formula; space group; system; theory; remark; result
LiCa4B3N6; Im-3m; -; DD-r2SCANH; -; energy by which the lowest direct gap exceeds the band gap with the DD-r2SCANH functional 0.85 eV
Li3IrSn; R3m; -; r²SCAN; -; magnetization M 0.0 μB per atom
MgZnC; F-43m; -; r²SCAN; -; magnetization M 0.0 μB per atom
Pb3Sb2Te6; P2/m; -; r2SCAN+rVV10; -; "mass density 6.93 g/cm^3; signed distance to the hull of all other phases (positive above) 30 meV per atom; atomisation energy per atom 3.02 eV per atom"
hexagonal LiZnSb; P63mc; -; r²SCAN; -; electron band mass 0.28 m_e
CaSb2O4; C2/m; -; r2SCAN+rVV10; -; "mass density 5.04 g/cm^3; signed distance to the hull of all other phases (positive above) 16 meV per atom; atomisation energy per atom 4.81 eV per atom"
YHg2Pb; P4/mmm; -; r²SCAN; -; magnetization M 0.0 μB per atom
HgPb3; Pm-3m; -; r²SCAN; -; magnetization M 0.0 μB per atom
M-neodymium orthotantalate; -; temperature: 300; Boltzmann equation in r2SCAN; -; "r2SCAN direction-averaged lattice thermal conductivity κ_L at room temperature 4.27 W/m-K; minimum over directions of the lattice thermal conductivity κ_l at room temperature from r2SCAN Boltzmann transport 3.50 W/m-K; lattice thermal conductivity anisotropy ratio κ_max/κ_min at room temperature (BTE, r2SCAN) 1.42; mean relative phonon linewidth at room temperature (r2SCAN) 2.7 %; coherence fraction κ_C/(κ_P + κ_C) at room temperature from r2SCAN BTE calculations 9 %"
rock-salt stannous selenide (110); Fm-3m; -; r2SCAN+rVV10; -; surface formation energy 0.4 J/m²
InHfS4Cl; Pmmn; -; r2SCAN+rVV10; or more; effective hole mass m_h* along the direction of largest mass 50 m_e
RbLaSe2; R-3m; -; DD-r2SCANH with spin-orbit coupling; -; energy by which the lowest direct gap exceeds the band gap with the DD-r2SCANH functional 0.39 eV